Calculated properties

formula, symmetry, system, theory, remark, isotropic part of the ²⁹Si hyperfine tensor [MHz], anisotropic part b of the silicon-29 hyperfine interaction (where A∥ = a + 2b) [MHz]
zircon-type hafnium silicate, -, "O monovacancy paired with a B-on-Si substitution, charge 0, spin 1/2, about Cs symmetry, nucleus: Si with 4 O at 1.62 to 1.64 Å, 2.95 Å from the atom with the most spin", HSE, the isotropic part lacks core polarization, -34.2, -0.84
4H-silicon carbide, -, "Ag-on-Si substitution, 4H polytype, charge 0, spin 3/2, on the hexagonal site of Si, about C3v symmetry, nucleus: Si with 4 C at 1.85 to 1.89 Å, 3.13 Å from the atom with the most spin, mean of 3 alike", DD-PBE0 on HSE06 geometries, the isotropic part lacks core polarization, 4.47, -0.34
c-silicon, -, "substitutional Se atom paired with a substitutional Sb atom, charge 0, spin 1/2, about C3v symmetry, nucleus: Si with 4 Si at 2.34 to 2.36 Å, 5.79 Å from the atom with the most spin, mean of 3 alike", PBEsol on HSE06 geometries, probably depends on the cell's size; the isotropic part lacks core polarization, -21.2, -0.48
θ-aluminum oxide, No. 12, "Si-on-Al substitution paired with a Ga-on-Al substitution, charge 0, spin 1/2, on the Al site with 4 O at a mean 1.77 Å and the Al site with 4 O at a mean 1.77 Å, about C1 symmetry, nucleus: Si with 4 O at 1.66 to 1.72 Å, part of the defect and with the most spin", r²SCAN on HSE06 geometries, this charge is never the stable one; the isotropic part lacks core polarization, -351, -23.7
alpha-quartz silica, -, "S-on-O substitution paired with a B-on-Si substitution, charge 0, spin 1/2, about C1 symmetry, nucleus: Si with 3 O at 1.61 Å and 1 S at 2.09 Å, 2.09 Å from the atom with the most spin", HSE, the isotropic part lacks core polarization, 28.1, -0.48
sinoite (disilicon dinitride oxide), -, "Mn-on-Si substitution, charge -1, spin 2, about C1 symmetry, nucleus: Si with 1 O at 1.62 Å and 3 N at 1.68 to 1.74 Å, 3.01 Å from the atom with the most spin", r²SCAN on HSE06 geometries, the isotropic part lacks core polarization, -8.12, -0.72
beta-silicon nitride, No. 176, "Pd-on-Si substitution, charge -2, spin 1, about Cs symmetry, nucleus: Si with 4 N at 1.66 to 1.75 Å, 3.19 Å from the atom with the most spin, mean of 2 alike", HSE, the isotropic part lacks core polarization, 4.25, -0.66
wurtzite GaN, P63mc, "Li on Ga's site next to Si on Ga's site, charge +1, spin 1, about C1 symmetry, nucleus: Si with 4 N at 1.73 to 1.80 Å, part of the defect, 3.87 Å from the atom with the most spin", PBEsol on HSE06 geometries, the isotropic part lacks core polarization, 1.17, -0.12
zircon (ZrSiO4), -, "O monovacancy paired with an O monovacancy, charge +1, spin 1/2, about C2v symmetry, nucleus: Si with 4 O at 1.63 to 1.65 Å, 5.47 Å from the atom with the most spin, mean of 2 alike", PBEsol on HSE06 geometries, the isotropic part lacks core polarization, -12.8, -0.43